r2SCAN+rVV10 on rescaled r2SCAN geometries gives O bound to the B vacancy in hexagonal tantalum diboride (TaB₂) (P6/mmm) (O adjacent to 1 B) (remark: not checked against measurements; the real crystal is probably full of vacancies, unlike this ideal one) a binding energy of interstitial oxygen to the vacancy excluding ZPE (positive for attraction) of 0.57 eV and an O–vacancy binding energy (relative to interstitial O, positive for attraction, with r2SCAN ZPE correction) of 0.59 eV.
r2SCAN gives O bound to the Si vacancy in orthorhombic nickel monosilicide (NiSi) (Pnma) (O adjacent to 1 Si and 3 Ni) (remark: not checked against measurements) a binding energy of interstitial oxygen to the vacancy excluding ZPE (positive for attraction) of 1.09 eV and an E_b of interstitial O to the vacancy (with ZPE, E_b > 0 for attraction) of 1.11 eV.
RPBE on rescaled r2SCAN geometries gives O trapped at a vacancy of N in Nb4N3 (I4/mmm) (the lowest of the inequivalent N sites, O next to 6 Nb) (remark: not checked against measurements; the lowest interstitial has a host atom off its site, which may take a high barrier to reach; in the undisturbed crystal it would dissolve less, bind to vacancies more strongly and perhaps move faster) a binding energy of interstitial oxygen to the vacancy excluding ZPE (positive for attraction) of 1.06 eV and an O–vacancy binding energy (relative to interstitial O, positive for attraction, with r2SCAN ZPE correction) of 1.05 eV.